Simulation summary

Compound; System; Theory; Remark; Result
isolated system of one neutral germanium atom and one neutral indium atom; lowest electronic state found, classical scattering, repulsive part of the potential, vs. center-of-mass energy; scalar-relativistic r2SCAN; not checked against measurements; "σ_m at 100 eV 4.49 Å²; σ_m at 300 eV 2.91 Å²; σ_m at 1000 eV 1.61 Å²"
amorphous InGaZnO4 with 6.9 OH per nm²; "reaction O-H* + Hf(NMe2)4 → O-Hf(NMe2)3* + HNMe2 (Hf(NMe2)4 = tetrakis(dimethylamido)hafnium) at a full inhibitor layer of aniline (bound by aniline + OH* → C6H6N* + H2O; 4.3 per nm²), 1.16 nm² cell, gas at 10 Pa"; transition-state theory on HSE06-D3(BJ)//r2SCAN+rVV10; "not checked against measurements; a higher saddle may lie on the way; its electronic state is in doubt; may be too low, as electrons probably enter the slab's coarsely sampled conduction band; one patch of a glass that a learned potential made; the slab has a lower form; with estimated vibrations"; "common logarithm of the net per-site reaction rate in s⁻¹ at 150 °C, competition from other reactions ignored -47.1; common logarithm of the net per-site reaction rate in s⁻¹ at 250 °C, competition from other reactions ignored -39.2; common logarithm of the net per-site reaction rate in s⁻¹ at 350 °C, competition from other reactions ignored -33.8"
reaction MoCp(CO)2(NO)* → Mo(CO)2(NO)* + (Cp)* on Mo(321); -; r2SCAN+rVV10//rev-vdW-DF2; this method puts whole depositions too far uphill; ΔE of reaction with adsorbates at infinite separation -0.93 eV
an isolated pair of neutral In and W atoms; lowest electronic state found, spin-unrestricted; scalar-relativistic r2SCAN; -; "expectation value of the total spin-squared operator S² at r = 0.4 Å 4.50; expectation value of the total spin-squared operator S² at r = 0.45 Å 0.75; expectation value of the total spin-squared operator S² at r = 0.5 Å 0.76; expectation value of the total spin-squared operator S² at r = 0.6 Å 1.36; expectation value of the total spin-squared operator S² at r = 0.7 Å 0.76; expectation value of the total spin-squared operator S² at r = 0.8 Å 0.77"